Computed values

Q: What does r2SCAN+rVV10 give for orthorhombic La2YAuTe5 (space group Cmc21)?
A: The electrons per atom (filled shells, Te 5s) is 1.7, the band centre from the valence band top (filled shells, Te 5s) is -11.45 eV, the electrons per atom (filled shells, Te 5p) is 4.5 and the band centre from the valence band top (filled shells, Te 5p) is -3.00 eV.

Q: What does r2SCAN+rVV10 give for triclinic GaS2 (space group P-1)?
A: The electrons per atom (filled shells, Ga 4s) is 1.0, the band centre from the valence band top (filled shells, Ga 4s) is -8.24 eV, the electrons per atom (filled shells, Ga 4p) is 1.6, the electrons per atom (filled shells, S 3p) is 4.4 and the band centre from the valence band top (filled shells, S 3p) is -3.60 eV.

Q: What does r2SCAN+rVV10 give for Cs2OsO3 (space group P63/mmc)?
A: The electrons per atom (filled shells, Cs 5p) is 5.9, the band centre from the valence band top (filled shells, Cs 5p) is -8.79 eV, the electrons per atom (filled shells, Os 5d) is 5.7, the band centre from the valence band top (filled shells, Os 5d) is -3.77 eV, the electrons per atom (filled shells, O 2p) is 4.9 and the band centre from the valence band top (filled shells, O 2p) is -4.30 eV.

Task: estimate the r2SCAN+rVV10 result for trigonal La2YAs3 (space group P-3m1).
Answer: electrons per atom (filled shells, As 4p) 4.0 and band centre from the Fermi level (filled shells, As 4p) -1.78 eV

Q: What does DFT (r2SCAN) give for rhombohedral BaPt2Cu (space group R-3m)?
A: The electrons per atom (filled shells, Ba 5p) is 6.0, the band centre from the Fermi level (filled shells, Ba 5p) is -13.75 eV, the electrons per atom (filled shells, Pt 5d) is 9.2, the band centre from the Fermi level (filled shells, Pt 5d) is -3.06 eV, the electrons per atom (filled shells, Cu 3d) is 9.7 and the band centre from the Fermi level (filled shells, Cu 3d) is -2.60 eV.

Q: What does DFT (r2SCAN) give for orthorhombic Y4Ir3Ge (space group Pmm2)?
A: The electrons per atom (filled shells, Ge 4p) is 3.1 and the band centre from the Fermi level (filled shells, Ge 4p) is -2.70 eV.

Q: What does DFT (r2SCAN) give for cubic Ca2ZnIn (space group Fm-3m)?
A: The electrons per atom (filled shells, Zn 3d) is 10, the band centre from the Fermi level (filled shells, Zn 3d) is -7.15 eV, the electrons per atom (filled shells, In 5s) is 1.6, the band centre from the Fermi level (filled shells, In 5s) is -5.27 eV, the electrons per atom (filled shells, In 5p) is 3.6 and the band centre from the Fermi level (filled shells, In 5p) is -1.22 eV.

Task: estimate the r2SCAN+rVV10 result for Tl4BiBr7 (space group C2/m).
Answer: electrons per atom (filled shells, Br 4p) 5.4 and band centre from the valence band top (filled shells, Br 4p) -1.71 eV

Task: estimate the r2SCAN+rVV10 result for monoclinic C12H8CuN6O7 (space group C2/c).
Answer: electrons per atom (filled shells, Cu 3d) 9.3, band centre from the valence band top (filled shells, Cu 3d) -2.12 eV, electrons per atom (filled shells, C 2p) 2.6, band centre from the valence band top (filled shells, C 2p) -5.39 eV, electrons per atom (filled shells, O 2p) 4.4 and band centre from the valence band top (filled shells, O 2p) -3.97 eV

Q: What does DFT (r2SCAN) give for tetragonal CaNi2Ge2 (space group I4/mmm)?
A: The electrons per atom (filled shells, Ni 3d) is 8.9, the band centre from the Fermi level (filled shells, Ni 3d) is -2.11 eV, the electrons per atom (filled shells, Ge 4s) is 1.5, the band centre from the Fermi level (filled shells, Ge 4s) is -9.13 eV, the electrons per atom (filled shells, Ge 4p) is 3.3 and the band centre from the Fermi level (filled shells, Ge 4p) is -3.35 eV.

Task: estimate the DFT (r2SCAN) result for tetragonal Ni6AlSn (space group P4/mmm).
Answer: electrons per atom (filled shells, Ni 3d) 8.9, band centre from the Fermi level (filled shells, Ni 3d) -1.93 eV, electrons per atom (filled shells, Al 3p) 2.4, band centre from the Fermi level (filled shells, Al 3p) -4.28 eV, electrons per atom (filled shells, Sn 5s) 1.5 and band centre from the Fermi level (filled shells, Sn 5s) -8.46 eV

Task: estimate the DFT (r2SCAN) result for orthorhombic MgNi6Zn6 (space group Immm).
Answer: electrons per atom (filled shells, Ni 3d) 9.0, band centre from the Fermi level (filled shells, Ni 3d) -1.70 eV, electrons per atom (filled shells, Zn 3d) 10 and band centre from the Fermi level (filled shells, Zn 3d) -7.33 eV

Task: estimate the DFT (r2SCAN) result for tetragonal NiRh2Ir (space group P4mm).
Answer: electrons per atom (filled shells, Ni 3d) 8.7, band centre from the Fermi level (filled shells, Ni 3d) -2.04 eV, electrons per atom (filled shells, Rh 4d) 8.2, band centre from the Fermi level (filled shells, Rh 4d) -3.09 eV, electrons per atom (filled shells, Ir 5d) 7.9 and band centre from the Fermi level (filled shells, Ir 5d) -3.74 eV

Task: estimate the DFT (r2SCAN) result for MnPd3Al4 (space group P4/mmm).
Answer: electrons per atom (filled shells, Mn 3d) 5.8, band centre from the Fermi level (filled shells, Mn 3d) -2.57 eV, electrons per atom (filled shells, Pd 4d) 9.4, band centre from the Fermi level (filled shells, Pd 4d) -4.18 eV, electrons per atom (filled shells, Al 3p) 2.3 and band centre from the Fermi level (filled shells, Al 3p) -4.19 eV

Q: What does DFT (r2SCAN) give for Ca2Ir3ZnAl4 (space group P-4m2)?
A: The electrons per atom (filled shells, Ir 5d) is 8.4, the band centre from the Fermi level (filled shells, Ir 5d) is -2.70 eV, the electrons per atom (filled shells, Zn 3d) is 9.9, the band centre from the Fermi level (filled shells, Zn 3d) is -7.80 eV, the electrons per atom (filled shells, Al 3p) is 2.3 and the band centre from the Fermi level (filled shells, Al 3p) is -3.38 eV.

Q: What does DFT (r2SCAN) give for orthorhombic Cu2O(AsO4) (space group Pnnm)?
A: The electrons per atom (filled shells, O 2p) is 5.0 and the band centre from the Fermi level (filled shells, O 2p) is -3.65 eV.

Q: What does r2SCAN+rVV10 give for triclinic C32H32CuN2O10 (space group P-1)?
A: The electrons per atom (filled shells, C 2p) is 2.7, the band centre from the valence band top (filled shells, C 2p) is -5.19 eV, the electrons per atom (filled shells, O 2p) is 4.7 and the band centre from the valence band top (filled shells, O 2p) is -4.08 eV.

Task: estimate the r2SCAN+rVV10 result for orthorhombic Ba2NdInS5 (space group Cmc21).
Answer: electrons per atom (filled shells, S 3p) 5.0 and band centre from the valence band top (filled shells, S 3p) -1.41 eV

Q: What does DFT (r2SCAN) give for Ag2PbBiF8 (space group P-1)?
A: The electrons per atom (filled shells, Ag 4d) is 9.6, the band centre from the Fermi level (filled shells, Ag 4d) is -1.88 eV, the electrons per atom (filled shells, Pb 6s) is 1.9, the band centre from the Fermi level (filled shells, Pb 6s) is -5.07 eV, the electrons per atom (filled shells, Pb 6p) is 0.7 and the band centre from the Fermi level (filled shells, Pb 6p) is -4.25 eV.

Task: estimate the DFT (r2SCAN) result for rhombohedral Ag6Ga2Al3 (space group R-3m).
Answer: electrons per atom (filled shells, Ag 4d) 9.8, band centre from the Fermi level (filled shells, Ag 4d) -5.45 eV, electrons per atom (filled shells, Ga 4s) 1.3, band centre from the Fermi level (filled shells, Ga 4s) -5.99 eV, electrons per atom (filled shells, Ga 4p) 2.2 and band centre from the Fermi level (filled shells, Ga 4p) -4.00 eV

Q: What does DFT (r2SCAN) give for triclinic FeAl2Se3S (space group P1)?
A: The electrons per atom (filled shells, Fe 3d) is 6.4, the band centre from the valence band top (filled shells, Fe 3d) is -3.08 eV, the electrons per atom (filled shells, Al 3p) is 1.6, the electrons per atom (filled shells, Se 4p) is 4.7, the band centre from the valence band top (filled shells, Se 4p) is -3.14 eV and the electrons per atom (filled shells, S 3p) is 4.8.

Q: What does DFT (r2SCAN) give for tetragonal Ba2Rh3IrGe4 (space group P-4m2)?
A: The electrons per atom (filled shells, Ge 4s) is 1.6, the band centre from the Fermi level (filled shells, Ge 4s) is -8.99 eV, the electrons per atom (filled shells, Ge 4p) is 3.0 and the band centre from the Fermi level (filled shells, Ge 4p) is -3.37 eV.

Task: estimate the DFT (r2SCAN) result for hexagonal Ti5Sn3O (space group P63/mcm).
Answer: electrons per atom (filled shells, O 2p) 5.0 and band centre from the Fermi level (filled shells, O 2p) -6.63 eV

Q: What does DFT (r2SCAN) give for orthorhombic Ba4AuN (space group Cmcm)?
A: The electrons per atom (filled shells, Ba 5p) is 6.0, the band centre from the Fermi level (filled shells, Ba 5p) is -14.24 eV, the electrons per atom (filled shells, Au 5d) is 9.9, the band centre from the Fermi level (filled shells, Au 5d) is -4.56 eV, the electrons per atom (filled shells, N 2p) is 4.7 and the band centre from the Fermi level (filled shells, N 2p) is -2.17 eV.

Q: What does DFT (r2SCAN) give for monoclinic FeSbAs (space group P21/c)?
A: The electrons per atom (filled shells, Fe 3d) is 6.9, the band centre from the Fermi level (filled shells, Fe 3d) is -2.05 eV, the electrons per atom (filled shells, Sb 5s) is 1.7, the band centre from the Fermi level (filled shells, Sb 5s) is -9.25 eV, the electrons per atom (filled shells, Sb 5p) is 3.2 and the band centre from the Fermi level (filled shells, Sb 5p) is -3.24 eV.

Task: estimate the DFT (r2SCAN) result for tetragonal Mn7ZnN2 (space group P4/mmm).
Answer: electrons per atom (filled shells, Mn 3d) 5.6, band centre from the Fermi level (filled shells, Mn 3d) -3.22 eV, electrons per atom (filled shells, Zn 3d) 10, band centre from the Fermi level (filled shells, Zn 3d) -7.68 eV, electrons per atom (filled shells, N 2p) 4.4 and band centre from the Fermi level (filled shells, N 2p) -6.71 eV

Q: What does DFT (r2SCAN) give for orthorhombic TlVO(SO4)2 (space group P212121)?
A: The electrons per atom (filled shells, S 3p) is 1.2, the band centre from the valence band top (filled shells, S 3p) is -6.14 eV, the electrons per atom (filled shells, O 2p) is 4.8 and the band centre from the valence band top (filled shells, O 2p) is -2.95 eV.

Q: What does DFT (r2SCAN) give for trigonal AcAlWO6 (space group P-31c)?
A: The electrons per atom (filled shells, Al 3p) is 0.6, the band centre from the valence band top (filled shells, Al 3p) is -3.66 eV, the electrons per atom (filled shells, Ac 6d) is 0.9, the band centre from the valence band top (filled shells, Ac 6d) is -2.74 eV, the electrons per atom (filled shells, Ac 5f) is 0.4 and the band centre from the valence band top (filled shells, Ac 5f) is -2.06 eV.

Q: What does r2SCAN+rVV10 give for monoclinic La4Sb2N2Se (space group C2/m)?
A: The electrons per atom (filled shells, Sb 5p) is 3.6, the band centre from the Fermi level (filled shells, Sb 5p) is -2.22 eV, the electrons per atom (filled shells, N 2p) is 3.8, the band centre from the Fermi level (filled shells, N 2p) is -2.46 eV, the electrons per atom (filled shells, Se 4p) is 4.6 and the band centre from the Fermi level (filled shells, Se 4p) is -3.66 eV.

Task: estimate the DFT (r2SCAN) result for monoclinic PbSnV2O8 (space group C2/m).
Answer: electrons per atom (filled shells, Sn 5p) 0.8, band centre from the valence band top (filled shells, Sn 5p) -4.33 eV, electrons per atom (filled shells, V 3d) 2.9, band centre from the valence band top (filled shells, V 3d) -3.12 eV, electrons per atom (filled shells, O 2p) 4.8 and band centre from the valence band top (filled shells, O 2p) -2.25 eV

Q: What does r2SCAN+rVV10 give for tetragonal Zr3Se2 (space group I4/mmm)?
A: The electrons per atom (filled shells, Zr 4d) is 3.1, the band centre from the Fermi level (filled shells, Zr 4d) is -1.94 eV, the electrons per atom (filled shells, Se 4p) is 4.5 and the band centre from the Fermi level (filled shells, Se 4p) is -4.46 eV.

Q: What does DFT (r2SCAN) give for tetragonal DyCr2Si2 (space group I4/mmm)?
A: The electrons per atom (filled shells, Dy 5d) is 2.3, the band centre from the Fermi level (filled shells, Dy 5d) is -2.47 eV, the electrons per atom (filled shells, Cr 3d) is 5.0, the band centre from the Fermi level (filled shells, Cr 3d) is -1.99 eV, the electrons per atom (filled shells, Si 3p) is 3.1 and the band centre from the Fermi level (filled shells, Si 3p) is -3.04 eV.